DFT results

formula, space group, case, method, remark, result
GaN (gallium nitride), -, "N on the Ga site, charge +1, C3v symmetry, local vibrational mode: the highest of 5, 2-fold degenerate", PBEsol at r²SCAN's lattice, may lie within the host's longitudinal optical band, harmonic wavenumber 790 cm^-1
T-phase (P4mm) BaTiO3 (001) layer between two grounded Au (001) contacts, -, "17 cation planes thick, ending in BaO, fcc Au strained to fit the film, abrupt single-domain model", LDA on r²SCAN+rVV10 geometries, the same calculation in HSE06 missed its lab check, E_C − E_F at the interface that the polarisation points away from 1.13 eV; n-type Schottky barrier with polarisation pointing towards the interface 0.67 eV; hole SBH at the interface on the tail side of the polarization vector 0.64 eV; p-type Schottky barrier with polarisation pointing towards the interface 1.10 eV
InGaZnO4 (R3m) with Al on 6.25% of the Zn sites (7.7×10²⁰ cm⁻³), -, "crystal with Ga and Zn in separate layers, periodic array of neutral dopants, at the undoped r2SCAN lattice", r2SCAN, not checked against measurements, average linear lattice strain if the cell were allowed to relax 0.010 %; c-axis lattice strain upon cell relaxation -0.060 %; in-plane lattice strain (⊥ c) on relaxing the cell 0.046 %; linear lattice strain per unit dopant concentration 0.14 Å³; computed energy gap change attributable purely to doping-induced lattice strain 0.001 eV
isolated neutral Na–Bi diatomic system, -, "pair potential normalized to the Coulomb repulsion of the bare nuclei, lowest electronic state obtained", scalar-relativistic r²SCAN, "not checked against measurements; lacks spin-orbit coupling, which matters here", screening function at r = 1.5 Å 0.00192; screening function at r = 1.6 Å 0.00144; screening function at r = 1.8 Å 0.000804; screening function at r = 2 Å 0.000414; screening function at r = 2.2 Å 0.000141; screening function at r = 2.4 Å -4.92e-05
gaseous GeH2FCl⁻, -, "doublet, anion of: chlorofluorogermane", ωB97X-D3(BJ), -, F Hirshfeld spin population 0.10; Cl Hirshfeld spin population 0.17
pristine Cu(111), -, "C atom (in CO; bonded to O, and to 3 Cu of the surface) of reacted COS (split into CO (on Cu) and S (on Cu)), θ = 1.14 nm⁻²", r²SCAN on r²SCAN+rVV10 geometries, other products may be lower, net Bader charge of the carbon atom in the ground state 0.74 e; atoms-in-molecules (AIM) charge on C with the core vacancy present and its charge counted 0.05 e; Bader electron gain ΔN of the adsorbate in response to core ionization (overestimates the transferred charge) 1.17
tetragonal Ti2CN, I41/amd, "H_i diffusion, over-barrier hopping only, along [001], where diffusion is fastest", r²SCAN+rVV10 + harmonic transition-state theory on rescaled r²SCAN geometries and vibrations, "not checked against measurements; most of the impurity would be trapped at vacancies, so a measured diffusivity would be lower", common logarithm of the diffusion constant in m² s⁻¹ at 100 °C -12.5; common logarithm of the diffusion constant in m² s⁻¹ at 400 °C -9.7; common logarithm of the diffusion constant in m² s⁻¹ at 800 °C -8.4; activation energy for diffusion from the Arrhenius slope at 400 °C 0.46 eV; common logarithm of the diffusion frequency factor D₀ in m²/s at 400 °C -6.3
the gas-phase dissociative electron attachment e⁻ + HfCl2(OEt) → HfCl(OEt) + Cl⁻, -, -, ωB97M-V//ωB97X-D3(BJ), not checked against measurements; the spin-orbit correction may lower a closed shell slightly too much, thermodynamic threshold (T = 0 K) 1.44 eV
isolated neutral P–Ba diatomic system, -, "lowest-lying state found, measured from the free-atom dissociation limit", scalar-relativistic r²SCAN, not checked against measurements, potential energy of interaction with the atoms 2 Å apart 0.351 eV; potential energy of interaction with the atoms 2.2 Å apart -1.608 eV; potential energy of interaction with the atoms 2.4 Å apart -2.344 eV
Si on C's site near the interface of SiO2 on 4H-SiC(11-20), -, "2.0 Å into the 4H-SiC from interface 2, at a site bonded to 4 Si", HSE06, one site in one model; a metastable level; includes a wider rearrangement of the stack; not converged with the cell's size; its depth differs with its charge; this method missed its lab check; includes rebonding, "optical transition level for charge +2 → +1 above E_V of 4H-SiC 2.47 eV; E_rel (q: +2 → +1, after the vertical transition) 1.16 eV; optical transition level for charge +1 → +2 above E_V of 4H-SiC 0.07 eV; E_rel (q: +1 → +2, after the vertical transition) 1.24 eV; configuration-coordinate difference ΔQ between the +2 and +1 charge states 22.3 amu^½ Å"
alpha-quartz SiO2, P3221, "Nb dopant on a Si site, lowest-energy configuration for each charge state", HSE06, not checked against measurements, "shift of the defect formation energy on -1.5% hydrostatic volume change, q = +1, Fermi level pinned at the valence band maximum 42 meV; shift of the defect formation energy on +1.5% hydrostatic volume change, q = +1, Fermi level pinned at the valence band maximum -37 meV; E_form(ε_biax = -2%) − E_form(ε_biax = 0), (001) plane, q = +1, E_F = E_V 90 meV; E_form(ε_biax = +2%) − E_form(ε_biax = 0), (001) plane, q = +1, E_F = E_V -68 meV; change in defect formation energy at -1% strain under uniaxial stress along [100] for charge state +1, most favorable orientation, Fermi level at the VBM -11 meV; change in defect formation energy at +1% strain under uniaxial stress along [100] for charge state +1, most favorable orientation, Fermi level at the VBM -26 meV"
elementary step Si(CH3)2* + * → SiCH3* + CH3* on Ni(111), -, -, r²SCAN+rVV10//rev-vdW-DF2, not checked against measurements, reaction energy with each species adsorbed separately -0.16 eV
cubic CaF2 (calcium fluoride), Fm-3m, B dopant on a Ca site, HSE06, the host's gap may be too narrow; this method missed its lab check, trap level E_t − E_v (-1/+1) 7.37 eV; trap depth E_c − E_t (-1/+1) 2.07 eV; trap level E_t − E_v (-2/-1) 8.40 eV; trap depth E_c − E_t (-2/-1) 1.04 eV
the reaction CH3CH* + O* → CH2CH* + OH* on Mo(321), -, -, rev-vdW-DF2, not checked against measurements, reaction energy with each species adsorbed separately -0.06 eV
bare m-WO3(001) surface, -, "ordered monolayer of the thiol C12H10S (R-SH → RS* + H*, R = biphenyl-4-yl, H* on a surface anion), 3.69 molecules per square nanometre, with 2 in the computational cell", optB88-vdW on rev-vdW-DF2 geometries, "not checked against measurements; protons moved, so the layer isn't quite the equation's product", SAM formation energy per molecule vs the unfunctionalized surface and gas-phase precursor (negative if exothermic) -1.74 eV
chlorine-passivated germanium (110) surface, -, "reaction H2(g) + Cl* → H* + HCl(g) (exchange with a surface group; the two bonds swap partners) at a surface Ge atom, cell cross-section 1.36 nm² parallel to the surface", transition-state theory on ωB97M-V//r²SCAN+rVV10, not checked against measurements; a higher saddle may lie on the way; includes the strain of a crowded layer, log10 of the gas-surface reaction rate in s⁻¹ per free site at a reactant gas pressure of 1 Torr and 300 °C -13.5; log10 of the gas-surface reaction rate in s⁻¹ per free site at a reactant gas pressure of 1 Torr and 400 °C -10.9; log10 of the gas-surface reaction rate in s⁻¹ per free site at a reactant gas pressure of 1 Torr and 500 °C -8.9
an O vacancy near the interface of amorphous Al2O3 on amorphous InGa3Zn2O8, -, "6.7 Å into the amorphous InGa3Zn2O8 from interface 2, total charge +1, reaction: H in the O vacancy → the vacancy + H on a nearby anion", HSE06, "one path at one site in one model; more than one step, with one saddle converged; the products have a lower arrangement; not checked against measurements", "activation energy for the reverse reaction, E_a,r 1.70 eV"
cubic InAs (indium arsenide), F-43m, "He interstitial at the (111) coherent twin boundary, rotation twin, q = 0", PBEsol on r²SCAN geometries, not checked against measurements, "defect–fault interaction energy at the energetically preferred fault site, negative if attractive -0.160 eV"
isolated neutral Ba–Pb diatomic system, -, "lowest state identified, spin-unrestricted SCF", scalar-relativistic r²SCAN, -, mean-square total spin ⟨S²⟩ at a distance of 0.4 Å 0.00; mean-square total spin ⟨S²⟩ at a distance of 0.45 Å 0.00; mean-square total spin ⟨S²⟩ at a distance of 0.5 Å 0.00; mean-square total spin ⟨S²⟩ at a distance of 0.6 Å 0.00; mean-square total spin ⟨S²⟩ at a distance of 0.7 Å 1.00; mean-square total spin ⟨S²⟩ at a distance of 0.8 Å 2.32
single Cl-for-O substitution in an amorphous oxide with cation composition In:Ga:Zn = 4:2:3, -, "on a threefold-coordinated O site with In neighbors at 2.05, 2.10 and 2.11 Å in the pristine host", HSE06 (relaxed in HSE06), a learned potential made the glass; not checked against measurements; one site in one model, "reaction energy for filling the oxygen vacancy with ½Cl2 (charge state 0 → +1, Fermi level at the CBM, negative if favorable) -1.30 eV; reaction energy for filling the oxygen vacancy with ½Cl2 (charge state +2 → +1, Fermi level at the CBM, negative if favorable) -1.81 eV"
pristine Ir(111), -, "C atom (bonded to O and Mo; one of 3 alike) of intact adsorbed Mo(CO)6, θ = 0.98 nm⁻²", PBEsol ΔSCF on r²SCAN+rVV10 geometries, "its lab check passed, but had no case like this; at best metastable, as a reacted form is lower", "E_B(C 1s) (E_F = 0, calibrated to one experimental line) 285.68 eV"
aqueous cleavage of the Si-N bond of SiF3-NHSiH3 (a cluster model of silicon nitride) by water (helped by acetic acid), -, "with 3 extra explicit water molecules and 1 M etchant, via an associative route other than the lowest route identified", LC-ωPBE-D3(BJ)/SMD//B3LYP-D4, "this method missed its lab check; rough, as a constrained structure stands in for a saddle; ωB97M-V's Si-N barriers are far below those from measured etch rates", "ΔG‡(25 °C, largest rise from reactants or any earlier minimum) 27.4 kJ mol⁻¹"
interstitial H in amorphous In-Ga-Zn-O with an In:Ga:Zn atomic ratio of 3:2:1, -, "sample mean, E_F at the conduction-band edge, referenced to ½H2", DD-PBE0, a learned potential made the glass; not checked against measurements, minimum formation energy among the sites for charge +1 -0.78 eV; formation energy at the most stable site in charge state -1 (hydride only at charge -1) 0.42 eV
B-Ta2O5, -, Ag dopant on a Ta site, HSE06, a further charge may be stable; the carriers may be the host's own; a charge may not be stable, highest stable charge q 4 e
gas-phase fragmentation of the SiClBr⁻ anion to SiBr⁻ and atomic chlorine, -, -, ωB97M-V//ωB97X-D3(BJ), not checked against measurements, ΔE_diss(0 K) 4.47 eV
Σ99 (7 7 10)[1-10] symmetric tilt grain boundary in bcc Ta, -, -, RPBE, not checked against measurements; may depend on the cell's size, work of separation 3.96 J m-2
isolated neutral S–Sr diatomic system, -, "lowest electronic state obtained, classical binary collision, repulsive part of the potential only, energy in the centre-of-mass frame", scalar-relativistic r²SCAN, not checked against measurements, diffusion cross section at 100 eV 4.09 Å²; diffusion cross section at 300 eV 2.40 Å²; diffusion cross section at 1000 eV 1.14 Å²; diffusion cross section at 3000 eV 0.542 Å²
SiOH adsorbate on W(110), -, -, RPBE//rev-vdW-DF2, the same calculation in rev-vdW-DF2 missed its lab check, "formation energy relative to H2O(g), SiH4(g) and H2(g) -2.00 eV"
anatase (TiO2), -, "vacancy–H complex (V_O–H_i), charge +1, atom: Ti with 5 O at 1.84 to 1.98 Å and 1 H at 2.03 Å, 2.0 Å from the defect", HSE06 ΔSCF on r²SCAN geometries, "such values missed their lab check, which had only other elements; the H fills the vacancy", Ti 2p core-electron binding energy shift (ΔCEBE) relative to the pristine lattice -0.18 eV
amorphous In-Zn oxide (In:Zn = 5:1), -, "O atom (bonded to 3 In and 1 Zn at 2.03 to 2.36 Å), defect-free, quenched sample 1", r2SCAN, such values missed their lab check; a learned potential made the glass, ¹⁷O C_Q 2.16 MHz; electric field gradient asymmetry parameter 0.71
c-In2O3, -, "Mg–vacancy complex (Mg_In–V_In), charge 0, spin 1, on the In site with 6 O at a mean 2.18 Å and the In site with 6 O at a mean 2.19 Å, about C1 symmetry, nucleus: O with 3 In at 2.06 to 2.15 Å, 3.61 Å from the atom with the most spin", r²SCAN on HSE06 geometries, -, e²qQ/h for ¹⁷O 5.19 MHz; N↑ − N↓ in the atom's Voronoi cell 0.050 electrons
rocksalt-structured AlN with substitutional Y at a cation fraction of 33.3%, -, "fully relaxed Al32Y16N48 supercell, one special quasi-random structure", HSE06 on r²SCAN+rVV10 geometries, the same calculation in r2SCAN+rVV10 missed its lab check, total energy relative to the wurtzite structure 292.3 meV per formula unit